Simulation summary

Task: estimate the r²SCAN result for NiIr5Ga4 in P4/mmm.
Answer: magnetic moment 0.17 μB per atom

Task: estimate the r2SCAN+rVV10 result for Rb2AmCl6 in I4/m, tetragonal.
Answer: magnetic moment 0.00 μB per atom

Task: estimate the r2SCAN+rVV10 result for Mn2PdTe6 in P-31m, trigonal.
Answer: magnetic moment 0.72 μB per atom

Q: What does r2SCAN+U give for Fe2(SO4)3 in P21/c?
A: The magnetic moment is 0.00 μB per atom.

Q: What does r²SCAN give for CoSn3 in Cmce, orthorhombic?
A: The magnetic moment is 0.00 μB per atom.

Q: What does r²SCAN give for CePa4N5 in R-3m, rhombohedral?
A: The magnetic moment is 0.00 μB per atom.

Task: estimate the r²SCAN result for Na3InCr2S6 in C2/m.
Answer: magnetic moment 0.50 μB per atom

Q: What does r²SCAN give for GdMgNi4 in F-43m, cubic?
A: The magnetic moment is 1.06 μB per atom.

Task: estimate the r2SCAN+U result for Na6FeF8 in Immm, orthorhombic.
Answer: magnetic moment 0.27 μB per atom

Task: estimate the r²SCAN result for FeSbSe in Pmn21, orthorhombic.
Answer: magnetic moment 0.00 μB per atom

Task: estimate the r2SCAN+U result for Tl2HgUBr6 in P1, triclinic.
Answer: magnetic moment 0.20 μB per atom

Q: What does r2SCAN+U give for K3CaPu2O6 in C2/m, monoclinic?
A: The magnetic moment is 0.75 μB per atom.

Q: What does r2SCAN+U give for olivine MgCoSiO4?
A: The magnetic moment is 0.00 μB per atom.

Q: What does r2SCAN+U+rVV10 give for Na3Tl3CrBr8 in C2/m, monoclinic?
A: The magnetic moment is 0.27 μB per atom.

Q: What does r²SCAN give for La8Ge5S in I-4, tetragonal?
A: The magnetic moment is 0.12 μB per atom.

Q: What does r2SCAN+U give for La2NiPdO6 in C2/m, monoclinic?
A: The magnetic moment is 0.00 μB per atom.